Relaxed structures from a DFT study of Si on Al's site near the interface of amorphous Al2O3 on amorphous InGa3Zn2O8

They can include metastable forms and reference structures, such as a clean host or a free molecule. Learned potentials proposed many of the starting structures, and made any amorphous part.

A periodic cell (Al51Ga30In10O158SiZn20, net moment 1 μB), relaxed in HSE06:
270
Lattice="11 0 0 0 11 0 0 0 25.3497" pbc="T T T"
O 7.838 9.313 0.168
Ga 8.202 3.974 0.294
O 5.426 7.086 0.259
O 0.243 9.858 0.295
In 2.457 3.825 0.463
Zn 7.472 0.25 0.621
Zn 3.578 0.631 0.689
Ga 5.475 5.229 0.852
Ga 9.54 9.059 0.939
Ga 3.324 7.259 1.008
O 5.934 3.247 1.138
O 3.625 5.405 1.114
O 8.841 5.537 1.075
In 10.914 6.149 1.234
O 1.446 7.678 1.184
O 8.928 2.893 1.605
O 3.01 2.248 1.684
O 3.237 10.067 1.739
O 0.31 0.939 1.798
Zn 10.861 2.815 1.761
Zn 1.389 9.669 1.925
O 8.946 10.526 2.091
O 6.257 0.376 2.153
O 0.731 4.449 2.305
O 9.829 7.766 2.319
Ga 6.066 2.123 2.582
O 5.952 5.588 2.669
Zn 8.216 6.415 2.742
O 3.921 7.767 2.708
O 7.158 8.046 2.877
Ga 10.213 0.327 3.201
Zn 8.701 3.661 3.338
Ga 5.588 7.329 3.369
Ga 3.827 9.871 3.449
In 7.263 10.025 3.434
Ga 2.846 2.007 3.475
O 0.339 9.799 3.611
O 4.667 2.568 3.81
O 0.919 6.708 3.844
O 7.266 2.457 3.932
Zn 4.787 4.612 3.856
Ga 10.665 8.038 3.964
O 2.87 0.342 4.146
Ga 1.26 4.805 4.056
O 9.979 1.892 4.246
O 8.648 5.285 4.278
Zn 2.761 7.128 4.279
O 5.412 9.684 4.337
O 1.764 2.961 4.552
O 3.101 5.224 4.613
O 8.684 10.689 4.854
O 2.96 8.895 4.988
Zn 1.592 10.314 5.123
Ga 8.293 1.523 5.207
O 5.177 7.205 5.168
Ga 5.496 2.473 5.527
O 5.902 4.287 5.56
O 9.976 7.994 5.629
O 0.509 4.704 5.792
Zn 10.666 2.927 5.893
O 6.623 1.115 6.045
Ga 4.608 8.831 5.972
In 7.796 5.014 6.207
Zn 4.795 5.827 6.412
O 8.715 2.873 6.485
In 2.425 3.859 6.512
Zn 10.742 6.332 6.597
O 4.06 2.46 6.702
In 9.119 9.589 6.686
O 0.562 10.286 6.697
O 4.533 10.438 6.956
O 7.089 9.177 7.189
O 0.945 2.484 7.437
Ga 6.304 10.822 7.366
O 9.189 5.713 7.481
O 1.308 7.082 7.478
O 3.597 5.096 7.72
O 6.306 5.998 7.651
Zn 1.476 0.608 7.768
O 4.218 8.048 7.766
Ga 0.84 8.766 7.816
O 8.854 0.275 8.055
Ga 4.439 1.936 8.417
In 8.045 2.234 8.49
O 10.097 8.892 8.506
Ga 3.861 9.797 8.642
O 6.126 1.184 8.665
Zn 2.867 6.704 8.683
In 6.183 7.833 8.76
O 3.151 0.747 8.866
O 2.045 9.534 8.917
Ga 5.47 4.835 8.965
O 7.133 4.001 9.123
Ga 0.378 2.756 9.218
Zn 8.783 5.136 9.256
O 9.657 3.228 9.531
O 4.49 3.307 9.634
O 5.482 9.72 9.597
O 0.266 0.883 9.687
O 1.619 3.975 9.835
Ga 9.609 10.927 9.757
O 4.859 6.31 9.952
O 7.765 7.335 9.986
Ga 9.481 7.935 9.95
Zn 1.937 0.073 10.363
O 10.04 6.257 10.402
Zn 6.307 0.258 10.547
O 8.233 1.004 10.55
O 2.082 6.945 10.611
Ga 3.091 3.368 10.819
O 9.81 9.493 11.015
In 0.737 5.434 11.164
O 2.968 9.822 11.359
O 2.467 1.778 11.54
In 9.156 2.584 11.657
Zn 7.871 6.313 11.767
Ga 4.474 6.362 11.752
Ga 2.183 8.293 11.887
O 0.002 3.552 11.985
O 3.587 4.673 12.042
O 5.359 1.026 12.077
O 8.236 4.444 12.158
O 6.098 6.903 12.429
Zn 3.712 0.168 12.52
Ga 1.125 1.576 12.844
O 10.342 1.129 12.864
O 3.509 7.472 12.933
Ga 9.874 9.112 12.864
O 8.51 7.865 12.979
O 0.649 8.335 13.031
O 0.642 5.664 13.3
Ga 6.218 1.845 13.443
O 2.028 0.104 13.55
O 8.061 2.112 13.629
Ga 6.755 8.253 13.558
O 6.013 3.659 13.711
Al 0.093 4.066 13.688
Zn 4.128 4.125 13.777
Al 7.867 4.07 13.841
O 6.584 10.044 13.81
O 1.335 2.885 14.092
Al 0.707 7.063 14.318
O 9.76 10.051 14.447
Ga 9.493 0.975 14.6
O 9.6 4.015 14.604
Al 3.776 7.49 14.725
O 7.562 5.602 14.759
O 4.228 5.711 15.02
O 5.752 7.616 15.077
O 3.4 9.263 15.121
O 5.56 1.348 15.157
Al 2.061 10.482 15.164
O 2.137 6.817 15.277
O 10.325 7.308 15.361
Al 6.535 10.824 15.358
O 3.343 3.444 15.532
Al 5.925 5.779 15.567
Al 8.718 6.56 15.809
O 8.126 0.405 15.912
O 10.623 1.925 15.936
Al 1.542 2.542 15.863
Al 2.619 5.167 15.931
Al 9.979 9.024 15.945
O 2.364 0.963 16.07
O 8.275 8.291 16.134
O 0.743 9.659 16.062
Al 4.859 2.712 16.175
O 0.94 4.316 16.156
Al 9.929 3.612 16.383
O 5.886 4.128 16.477
O 5.809 9.792 16.559
Al 4.147 9.34 16.728
Al 6.592 8.135 16.837
O 8.213 2.953 16.876
O 9.124 5.243 16.963
O 6.839 6.328 17.046
O 4.278 7.687 17.214
Al 7.421 4.526 17.307
Al 8.079 1.306 17.433
O 4.397 2.032 17.699
O 2.744 5.36 17.684
O 3.038 10.214 17.675
O 1.676 2.549 17.818
Al 1.284 9.637 17.774
Al 2.813 1.049 17.93
O 10.291 9.131 18.112
O 10.46 3.519 18.206
Al 1.258 4.387 18.233
O 6.631 0.74 18.283
Al 3.065 7.002 18.275
O 1.584 7.995 18.295
O 9.47 0.876 18.445
Al 0.054 1.832 18.487
O 6.914 8.626 18.519
O 0.992 0.199 18.583
O 0.225 5.841 18.553
Al 9.603 5.121 18.879
Al 10.874 7.528 18.923
O 7.81 4.496 19.08
Al 5.237 1.684 19.229
O 9.075 6.914 19.228
Al 9.571 10.326 19.305
Al 6.45 10.207 19.356
O 3.535 0.924 19.676
Al 7.469 7.412 19.657
O 3.624 6.761 19.937
O 6.16 6.139 20.002
O 4.992 9.304 20.046
O 1.841 4.266 20.082
O 0.528 1.876 20.226
O 6.045 3.114 20.195
O 8.053 10.177 20.179
Si 6.705 4.619 20.304
Al 1.035 0.155 20.466
O 5.864 0.628 20.544
O 9.98 4.796 20.604
O 2.165 9.76 20.577
O 0.238 7.675 20.654
Al 3.823 10.448 20.705
O 10.483 10.351 20.781
Al 2.926 5.438 20.885
Al 5 7.597 20.947
Al 1.276 3.036 21.242
O 6.948 8.118 21.25
Al 0.033 6.057 21.392
O 4.196 4.575 21.623
Al 1.795 8.219 21.572
Al 6.752 1.675 21.658
O 7.426 4.816 21.828
Al 7.772 9.577 21.829
O 1.742 6.274 21.907
O 8.417 2.338 22.012
O 3.591 8.294 21.999
Al 9.246 4.151 22.096
O 1.053 0.377 22.266
O 2.61 2.448 22.33
O 0.126 3.642 22.432
O 3.959 10.997 22.468
Al 10.691 10.217 22.613
Al 4.119 3.294 22.712
O 9.862 6.008 22.74
O 5.269 6.675 22.719
O 7.011 10.995 22.674
O 9.2 9.092 22.754
O 5.664 2.401 22.856
Al 2.492 0.812 23.06
O 0.864 8.846 23.062
Al 6.674 5.775 23.208
Al 9.328 7.47 23.533
Al 5.41 10.828 23.492
Al 4.261 7.877 23.553
Al 8.854 1.814 23.661
O 7.651 7.079 23.934
O 10.075 0.562 23.954
O 9.278 3.638 24.045
O 5.487 9.129 23.987
Al 0.071 3.888 24.142
O 4.07 3.398 24.478
O 6.607 4.623 24.626
O 2.904 7.923 24.643
O 2.129 0.5 24.715
Al 5.746 2.551 24.738
O 7.544 1.873 24.832
Al 1.077 8.367 24.793
O 5.172 0.813 24.926
Al 6.655 8.169 24.945
O 0.936 5.129 24.978
O 10.314 7.67 24.978
O 0.584 2.565 25.167
Al 0.445 0.711 25.305

A periodic cell (Al52Ga30In10O158Zn20), relaxed in r2SCAN:
270
Lattice="11 0 0 0 11 0 0 0 25.3497" pbc="T T T"
O 7.879 9.367 0.204
Ga 8.35 3.943 0.291
O 0.307 9.923 0.286
In 2.537 3.9 0.423
Zn 7.538 0.3 0.642
Zn 3.619 0.674 0.691
O 5.618 7.212 0.693
Ga 5.554 5.249 0.933
Ga 9.602 9.1 0.922
Ga 3.457 7.354 1.006
O 3.7 5.477 1.13
O 8.979 5.501 1.129
O 5.831 3.192 1.185
O 1.54 7.746 1.192
In 0.019 6.212 1.265
O 9.002 2.845 1.623
O 3.018 2.291 1.672
Zn 10.948 2.882 1.718
O 3.309 10.088 1.718
O 0.377 1.002 1.779
Zn 1.453 9.712 1.917
O 8.998 10.557 2.116
O 6.289 0.348 2.156
O 0.814 4.475 2.319
O 9.882 7.803 2.319
Ga 6.055 2.09 2.605
O 6.015 5.514 2.774
Zn 8.322 6.391 2.777
O 3.949 7.811 2.779
O 7.275 7.992 3.089
Ga 10.287 0.378 3.166
Zn 8.727 3.631 3.334
Ga 5.639 7.287 3.34
Ga 3.864 9.853 3.446
In 7.302 10.013 3.447
Ga 2.839 2.01 3.454
O 0.385 9.836 3.603
O 7.282 2.426 3.944
O 4.664 2.534 3.85
Zn 4.792 4.572 3.892
O 0.96 6.724 3.851
Ga 10.716 8.076 3.962
O 2.869 0.337 4.112
Ga 1.285 4.815 4.076
O 10.001 1.878 4.27
O 8.716 5.228 4.312
Zn 2.804 7.138 4.328
O 5.438 9.757 4.379
O 1.767 2.948 4.567
O 3.123 5.215 4.661
O 8.683 10.674 4.909
O 2.97 8.916 5.03
Zn 1.619 10.349 5.138
Ga 8.308 1.503 5.227
O 5.173 7.218 5.161
Ga 5.497 2.437 5.558
O 5.904 4.252 5.607
O 10.014 7.977 5.622
O 0.525 4.696 5.811
Zn 10.689 2.917 5.877
Ga 4.645 8.853 5.976
O 6.652 1.126 6.119
In 7.797 4.988 6.231
Zn 4.785 5.849 6.397
O 8.754 2.85 6.504
In 2.436 3.842 6.528
Zn 10.742 6.318 6.599
O 4.049 2.427 6.72
In 9.11 9.552 6.688
O 0.533 10.28 6.671
O 4.539 10.45 6.983
O 7.069 9.146 7.182
O 0.946 2.449 7.433
O 1.357 7.046 7.425
Ga 6.315 10.801 7.42
O 9.199 5.705 7.497
O 6.297 6.01 7.635
O 3.628 5.082 7.732
Zn 1.465 0.564 7.777
O 4.208 8.047 7.781
Ga 0.848 8.725 7.752
O 8.819 0.229 8.082
Ga 4.429 1.916 8.44
O 10.108 8.799 8.442
In 8.03 2.217 8.493
O 6.114 1.179 8.704
Zn 2.876 6.694 8.705
Ga 3.846 9.788 8.659
In 6.167 7.815 8.777
O 3.134 0.734 8.88
Ga 5.428 4.825 8.93
O 2.008 9.544 8.87
O 7.111 4.001 9.05
Ga 0.36 2.742 9.206
Zn 8.752 5.14 9.279
O 9.643 3.224 9.533
O 4.484 3.292 9.65
O 5.496 9.723 9.593
O 0.239 0.868 9.68
O 1.603 3.955 9.814
Ga 9.57 10.944 9.792
O 4.826 6.293 9.942
Ga 9.499 7.895 9.915
O 7.778 7.285 9.954
Zn 1.904 0.048 10.362
O 10.059 6.225 10.384
Zn 6.279 0.257 10.574
O 8.195 1.017 10.558
O 2.074 6.927 10.595
Ga 3.068 3.338 10.816
O 9.795 9.476 10.96
In 0.737 5.388 11.205
O 2.985 9.791 11.294
O 2.433 1.737 11.493
In 9.152 2.603 11.678
Zn 7.833 6.316 11.759
Ga 4.421 6.358 11.752
Ga 2.161 8.288 11.873
O 3.521 4.664 12.032
O 5.296 1.016 12.067
O 10.99 3.541 12.065
O 8.167 4.446 12.109
O 6.058 6.929 12.372
Zn 3.661 0.141 12.523
O 10.279 1.049 12.786
Ga 1.053 1.537 12.77
Ga 9.835 9.124 12.823
O 3.466 7.473 12.94
O 8.463 7.882 12.924
O 0.605 8.335 12.985
O 0.665 5.655 13.303
Ga 6.176 1.82 13.438
O 1.95 0.036 13.481
Ga 6.707 8.26 13.538
O 8.022 2.095 13.607
O 5.969 3.642 13.674
Zn 4.082 4.089 13.759
Al 7.816 4.086 13.811
O 6.55 10.059 13.8
Al 0.15 4.07 13.855
O 1.371 2.781 14.024
Al 0.676 7.074 14.29
O 9.694 10.046 14.407
Ga 9.431 0.964 14.57
O 9.52 4.018 14.572
O 7.496 5.628 14.701
Al 3.747 7.506 14.759
O 4.172 5.697 14.97
O 5.707 7.624 15.041
O 3.373 9.3 15.089
Al 2.002 10.467 15.125
O 5.518 1.338 15.155
O 2.09 6.85 15.277
O 10.274 7.295 15.305
Al 6.491 10.815 15.366
O 3.298 3.423 15.515
Al 5.87 5.782 15.547
Al 1.49 2.516 15.804
O 0.831 4.315 15.826
Al 2.532 5.145 15.831
Al 8.676 6.532 15.775
O 8.084 0.389 15.924
O 10.551 1.931 15.867
Al 9.925 9.01 15.891
O 2.297 0.944 16.036
O 0.665 9.656 16.032
O 8.247 8.283 16.098
Al 4.815 2.707 16.175
Al 9.814 3.61 16.368
O 5.826 4.135 16.471
O 5.771 9.767 16.573
Al 4.092 9.344 16.724
Al 6.61 8.143 16.843
O 8.133 2.951 16.896
O 9.045 5.245 16.958
O 6.763 6.348 17.017
O 4.124 7.646 17.072
Al 8.042 1.303 17.449
Al 7.332 4.541 17.39
O 2.589 5.312 17.585
O 2.948 10.195 17.649
O 4.351 1.968 17.675
O 1.614 2.588 17.749
Al 1.178 9.629 17.759
Al 2.74 1.033 17.894
Al 2.894 6.972 18.118
O 10.417 3.517 18.178
O 10.26 9.134 18.173
O 6.608 0.709 18.305
Al 1.196 4.379 18.323
O 1.464 7.979 18.257
O 9.45 0.893 18.456
Al 0.016 1.848 18.509
O 6.993 8.632 18.518
O 0.969 0.224 18.569
O 0.132 5.795 18.583
Al 9.471 5.103 18.97
Al 10.822 7.485 19.02
O 7.661 4.582 19.126
Al 5.186 1.609 19.22
O 9.051 6.922 19.341
Al 6.463 10.177 19.331
Al 9.575 10.348 19.335
O 3.418 0.95 19.675
Al 7.442 7.419 19.733
O 4.859 9.326 19.704
O 3.48 6.785 19.763
O 6.004 6.372 19.979
O 1.918 4.282 20.062
O 0.564 1.914 20.232
O 6.032 2.859 20.211
O 8.06 10.248 20.211
Al 6.311 4.65 20.434
Al 1.123 0.171 20.452
Al 4.897 7.726 20.512
O 5.718 0.439 20.571
O 2.227 9.736 20.613
O 9.931 4.711 20.676
O 0.309 7.502 20.732
Al 3.898 10.5 20.667
Al 3.018 5.47 20.825
O 10.557 10.356 20.775
Al 1.406 3.031 21.234
O 6.82 8.268 21.266
O 4.455 4.604 21.373
Al 1.848 8.16 21.547
Al 6.684 1.696 21.551
Al 0.172 5.818 21.554
O 3.776 8.165 21.872
Al 7.777 9.627 21.859
O 8.369 2.365 21.969
O 7.309 4.911 21.99
O 1.927 6.256 21.971
Al 8.971 4.221 22.079
O 2.799 2.466 22.242
O 1.124 0.445 22.256
O 0.532 3.973 22.413
O 3.995 10.924 22.491
Al 10.757 10.234 22.593
O 7.043 0.052 22.703
Al 4.252 3.404 22.651
O 9.236 9.106 22.74
O 9.896 5.988 22.821
O 5.728 2.448 22.868
Al 2.588 0.852 23.042
O 0.95 8.872 23.047
Al 6.693 5.766 23.415
O 5.104 6.34 23.437
Al 9.366 7.488 23.541
Al 4.299 7.845 23.491
Al 5.449 10.791 23.52
Al 8.833 1.791 23.592
O 10.11 0.586 23.912
O 9.356 3.62 23.938
O 7.689 7.119 24.007
O 5.532 9.082 24.001
Al 0.131 4.008 24.083
O 4.128 3.478 24.426
O 2.988 8.031 24.637
O 2.186 0.585 24.702
Al 5.775 2.567 24.759
O 6.747 4.608 24.82
Al 1.156 8.421 24.788
O 5.208 0.824 24.924
O 7.602 1.92 24.862
O 0.991 5.211 25.005
O 10.371 7.728 24.985
Al 6.684 8.189 25.035
O 0.609 2.644 25.115
Al 0.492 0.782 25.264
